First-principles data

Formula; System; Method; Remark; ¹³⁹La isotropic hyperfine coupling constant [MHz]; Anisotropic HF constant b of ¹³⁹La (defined by A∥ = a + 2b) [MHz]
hexagonal lanthanum oxide; nearest-neighbor Zr(La)–N(O) pair, charge +3, spin 1/2, on the O site with 4 La at a mean 2.39 Å, about C1 symmetry, nucleus: La with 7 O at 2.32 to 2.75 Å and 1 N at 3.26 Å, 3.26 Å from the atom with the most spin; DD-PBE0 on HSE06 geometries; the isotropic part lacks core polarization; 13.4; 5.58